| Formula | Symmetry | Case | Functional | Volume [Å³/atom] |
|---|---|---|---|---|
| WVMo2S8 | P-6m2 | - | rVV10 | 18.4 |
| monoclinic TiTe2S | P2_1/m, no. 11 | - | BEEF-vdW | 25.7 |
| TaNbW2 | Fm-3m | - | SevenNet-0 (machine-learned potential) | 17.1 |
| tetragonal RhMnCaP2 | I-4m2, no. 119 | -1% strain applied along the [100] axis | DFT-HSE06 | 15.0 |
| rhombohedral Ga3In2Sc2N7 | R3m, no. 160 | - | PET-OMat-S (machine-learned potential) | 11.2 |
| Lu2NiZnSi2 | Pmm2 | - | PET-OMat-S (machine-learned potential) | 17.9 |
| tetragonal Cu5YTe | P4/mmm, no. 123 | - | DFT-HSE06 | 18.2 |
| tetragonal AlW4C | I422, no. 97 | - | DFT-HSE06 | 13.3 |